{"compound": "HfCrTiN3", "space_group": "#44", "method": "GGA-PBE", "ΔH_f [eV atom⁻¹]": -1.29}
{"compound": "In2NP", "space_group": "P3m1", "method": "GGA-PBE", "ΔH_f [eV atom⁻¹]": 0.10}
{"compound": "Cd3F2Br4", "space_group": "#139", "method": "r²SCAN", "ΔH_f [eV atom⁻¹]": -1.45}
{"compound": "MgZnSe2", "space_group": "#156", "method": "DFT-LDA", "ΔH_f [eV atom⁻¹]": -0.90}